Simulation summary

Within r²SCAN+rVV10, MgCsSb (space group P4/nmm) is found to have a highest lattice vibrational frequency of 266 1/cm, a frequency of the highest longitudinal optical (LO) mode at the Γ point of 264 1/cm, an average phonon wavenumber of 120 1/cm, a Debye temperature from the mean phonon frequency of 229 K, a maximum phonon gap of 55 1/cm and a zero-point energy correction of 22.2 meV per atom.

Hf3C2N (space group P-3m1) was studied in r²SCAN, where its electron-phonon interaction constant λ_el-ph equals 0.29, its relative contribution of the three lowest phonon branches to λ equals 13 %, its superconducting transition temperature equals 0.00 K, its superconducting Tc from anisotropic theory equals 0.00 K, its electronic specific heat coefficient γ including electron-phonon enhancement equals 2.6 mJ/(K² mol of formula units) and its Fermi-level density of states g(E_F) summed over spin equals 0.15 per eV per atom.

Holes in tetragonal ScKRb2F6 was studied in r²SCAN with spin–orbit coupling (remark: The holes are so heavy that they may hop rather than move in bands, which the calculation assumes), where its (PF/τ)_max (300 K) equals 5.5 ×10¹⁰ W/(m K² s), its (PF/τ)_max (600 K) equals 6.3 ×10¹⁰ W/(m K² s) and its (PF/τ)_max (900 K) equals 6.5 ×10¹⁰ W/(m K² s).

Within r²SCAN, Cd5(BO3)3Cl (space group Cm) (remark: signs depend on the cell's orientation) is found to have a piezoelectric constant d31 of 6.7 pC/N, a piezoelectric constant d32 of 16.3 pC/N, a piezoelectric constant d33 of -15.8 pC/N and a piezoelectric constant d35 of -12.3 pC/N.